Simulation summary

compound	space group	theory	remark	mixing enthalpy (reference states: Rh and Ru, both in space group Fm-3m) [meV per atom]
Ru3Rh	Pm-3m	HSE	doubtful: it includes the strain energy of another functional's geometry	-3.974
RuRh	P4/mmm, No. 123	HSEsol	doubtful: it includes the strain energy of another functional's geometry	1.785